DFT results

Crystal & System & Functional & Remark & Result \\
\hline
gaseous IrOF2 & name: difluorooxoiridium & CCSD(T)//ωB97X-D3(BJ) & not checked against measurements; spin-contaminated & anion vertical detachment energy 3.46 eV \\
gaseous AlCl(NH3) & name: amminechloroaluminium & PBE0-D3(BJ)//ωB97X-D3(BJ) & not checked against measurements; the ion is at best metastable & anion vertical detachment energy (the anion is in loosely held pieces) 0.54 eV \\